bare TiN(100) surface, (benzene)(1,3-cyclohexadiene)ruthenium adsorbed on a full inhibitor layer of butanethiol (bound by BuSH → C4H9S* + ½ H2; 5.6 per nm²), cell footprint 1.78 nm², gas pressure set to 10 Pa / transition-state theory on r2SCAN+rVV10 (remark: not checked against measurements; its electronic state is in doubt; the reference layer relaxed to a lower form; with estimated vibrations) / log10 of the equilibrium site occupancy (fraction of sites) by the intact molecule at 250 °C, neglecting reactions -10.3
amorphous HfO₂ surface with an OH density of 6.7 nm⁻², tetrakis(tert-butoxo)hafnium adsorbed on a full inhibitor layer of trimethoxy(propyl)silane (bound by Si(nPr)(OMe)3 + H* → SiC5H13O2* + CH4O; 2.5 per nm²), cell footprint 1.19 nm², gas pressure set to 10 Pa / transition-state theory on optB88-vdW//r2SCAN+rVV10 (remark: not checked against measurements; crowded by its periodic images; one patch of a glass that a learned potential made; with estimated vibrations) / log10 of the equilibrium site occupancy (fraction of sites) by the intact molecule at 250 °C, neglecting reactions -5.6
amorphous SiO₂ surface with an OH density of 4.1 nm⁻², H2O adsorbed on a full inhibitor layer of methanesulfonic acid (bound by MeSO3H + OH* → CH3SO3* + H2O; 3.4 per nm²), cell footprint 1.45 nm², gas pressure set to 10 Pa / transition-state theory on ωB97M-V//r2SCAN+rVV10 (remark: r2SCAN+rVV10 missed its lab check on layers' densities and losses; one patch of a glass that a learned potential made; the slab has a lower form) / log10 of the equilibrium site occupancy (fraction of sites) by the intact molecule at 250 °C, neglecting reactions -6.0
(3 NH₂ + 1 NH₃) per 4 top Al atoms on AlN(0001), trimethoxy(propyl)silane adsorbed, cell footprint 1.00 nm², gas pressure set to 10 Pa / transition-state theory on rev-vdW-DF2//r2SCAN+rVV10 (remark: not checked against measurements; the polar slab has an unscreened field) / log10 of the equilibrium site occupancy (fraction of sites) by the intact molecule at 250 °C, neglecting reactions -8.0
bare Ru(0001) slab, H2O adsorbed on a full inhibitor layer of hexanethiol (bound by HexSH → C6H13S* + ½ H2; 5.7 per nm²), cell footprint 1.57 nm², gas pressure set to 10 Pa / transition-state theory on r2SCAN+rVV10 (remark: this method missed its lab check on layers' densities and losses) / log10 of the equilibrium site occupancy (fraction of sites) by the intact molecule at 250 °C, neglecting reactions -8.0
Cu₂O(100) with 5.6 bridging OH/nm² (model of native copper oxide), MoCl5 adsorbed on a full inhibitor layer of aniline (bound by aniline + OH* → C6H6N* + H2O; 4.2 per nm²), cell footprint 1.43 nm², gas pressure set to 10 Pa / transition-state theory on optB88-vdW//r2SCAN+rVV10 (remark: not checked against measurements; the adsorbed precursor is ionized, so this holds only at about one per cell; with estimated vibrations) / log10 of the equilibrium site occupancy (fraction of sites) by the intact molecule at 400 °C, neglecting reactions -6.2
amorphous Al2O3 with 7.2 OH per nm², H2 adsorbed on a full inhibitor layer of CF3COOH (bound by CF3COOH + OH* → C2O2F3* + H2O; 3.6 per nm²), 1.11 nm² cell, gas at 10 Pa / transition-state theory on ωB97M-V//r2SCAN+rVV10 (remark: r2SCAN+rVV10 missed its lab check on layers' densities and losses; one patch of a glass that a learned potential made; the slab has a lower form) / log10 of the equilibrium site occupancy (fraction of sites) by the intact molecule at 250 °C, neglecting reactions -7.8
amorphous InGaZnO₄ surface with an OH density of 6.9 nm⁻², HfCl4 adsorbed on a full inhibitor layer of (dimethylamino)trimethylsilane (bound by SiMe3(NMe2) + H* → SiC3H9* + C2H7N; 3.4 per nm²), less one molecule per cell,, cell footprint 1.16 nm², gas pressure set to 10 Pa / transition-state theory on optB88-vdW//r2SCAN+rVV10 (remark: not checked against measurements; it binds more strongly between the inhibitors; one patch of a glass that a learned potential made; the slab has a lower form; with estimated vibrations) / log10 of the equilibrium site occupancy (fraction of sites) by the intact molecule at 250 °C, neglecting reactions -7.2
bare W(110), HfCl4 adsorbed on a full inhibitor layer of diethyl sulfide (bound by Et2S → C2H5S* + C2H5*; 2.7 per nm²), 1.48 nm² cell, gas at 10 Pa / transition-state theory on rev-vdW-DF2//r2SCAN+rVV10 (remark: not checked against measurements; with estimated vibrations) / log10 of the equilibrium site occupancy (fraction of sites) by the intact molecule at 250 °C, neglecting reactions -9.2
bare Cu(111), acetylacetone (enol) adsorbed, 0.88 nm² cell, gas at 10 Pa / transition-state theory on rev-vdW-DF2//r2SCAN+rVV10 (remark: this method missed its lab check on desorption) / log10 of the equilibrium site occupancy (fraction of sites) by the intact molecule at 250 °C, neglecting reactions -7.8
bare Mo(110) slab, 1,2,4-triazole adsorbed, cell footprint 1.12 nm², gas pressure set to 10 Pa / transition-state theory on r2SCAN+rVV10 / log10 of the equilibrium site occupancy (fraction of sites) by the intact molecule at 250 °C, neglecting reactions 0.0
amorphous Si₃N₄ surface with 4.3 NH₂ nm⁻² and 4.3 NH nm⁻², tetrakis(dimethylamido)hafnium adsorbed on a full inhibitor layer of 2,2,6,6-tetramethyl-3,5-heptanedione (enol) (bound by Hthd + NH2* → C11H19O2* + NH3; 1.7 per nm²), less one molecule per cell,, cell footprint 1.16 nm², gas pressure set to 10 Pa / transition-state theory on rev-vdW-DF2//r2SCAN+rVV10 (remark: not checked against measurements; one patch of a glass that a learned potential made; the reference layer relaxed to a lower form; the slab has a lower form; with estimated vibrations) / log10 of the equilibrium site occupancy (fraction of sites) by the intact molecule at 250 °C, neglecting reactions -7.1
amorphous Ta₂O₅ surface with 4.7 OH groups per nm² on which MoCl₅ has dissociated into adsorbed MoCl₄ and Cl (one O atom moves from the surface to Mo as the product relaxes), H2 adsorbed, cell footprint 1.27 nm², gas pressure set to 10 Pa / transition-state theory on HSE06-D3(BJ)//r2SCAN+rVV10 (remark: not checked against measurements; one patch of a glass that a learned potential made; the precursor's own reaction is doubtful; the reference surface relaxed to a lower form; the slab has a lower form) / log10 of the equilibrium site occupancy (fraction of sites) by the intact molecule at 250 °C, neglecting reactions -7.0
amorphous TiO₂ surface with an OH density of 4.1 nm⁻², butanal adsorbed, cell footprint 1.46 nm², gas pressure set to 10 Pa / transition-state theory on ωB97M-V//r2SCAN+rVV10 (remark: not checked against measurements; one patch of a glass that a learned potential made) / log10 of the equilibrium site occupancy (fraction of sites) by the intact molecule at 250 °C, neglecting reactions -2.5
bare Pt(111), butylphosphonic acid adsorbed, 1.07 nm² cell, gas at 10 Pa / transition-state theory on r2SCAN+rVV10 (remark: its electronic state is in doubt) / log10 of the equilibrium site occupancy (fraction of sites) by the intact molecule at 250 °C, neglecting reactions -0.1
bare TiC(100), HfCl4 adsorbed on a full inhibitor layer of butanethiol (bound by BuSH → C4H9S* + H*; 2.5 per nm²), 1.21 nm² cell, gas at 10 Pa / transition-state theory on optB88-vdW//r2SCAN+rVV10 (remark: not checked against measurements; with estimated vibrations) / log10 of the equilibrium site occupancy (fraction of sites) by the intact molecule at 250 °C, neglecting reactions 0.0